DFT results

* the reaction MoF5(g) + H2(g) + NH3(g) → MoN(s) + 5 HF(g): r2SCAN+rVV10//rev-vdW-DF2 (remark: this method missed its lab check, putting depositions too far uphill) reaction energy from total electronic energies 0.67 eV, ΔG at 200 °C with each gas at 1 bar -0.38 eV, ΔG at 300 °C with each gas at 1 bar -0.61 eV, ΔG at 400 °C with each gas at 1 bar -0.83 eV